DFT results

rev-vdW-DF2 gives VPt5 (space group Cmmm) (on the lattice of TiPt5) a density of states within about 0.2 eV of the Fermi energy of 1.191 states/eV per atom, a spin polarisation of the electronic states near the Fermi level of 22.42 % and a maximum atom-resolved spin moment of 0.722 μB. DFT (r2SCAN) gives antiperovskite Y3SnC a density of states within about 0.4 eV of the Fermi energy of 0.408 states/eV per atom. PET-MAD-S 1.6 (machine-learned potential) predicts that tetragonal ZrCuAl2 (space group #123) (remark: without LO-TO splitting) has an ω_max(Γ) of 353 cm^-1. DFT-PBEsol predicts that orthorhombic Y2ZrScP2 (space group #71) has a compression modulus of 99 GPa.